Zn at the Σ9 (114)[1-10] symmetric tilt grain boundary in fcc Rh, substituting for Rh, 3.26 solute atoms per nm² / DFT (r2SCAN) / smallest distance between two Zn atoms 2.69 angstrom / minimum Zn-Rh distance 2.73 angstrom / net atomic charge of the Zn solute from Bader analysis 0.48 e / normal expansion relative to the clean grain boundary 0.04 angstrom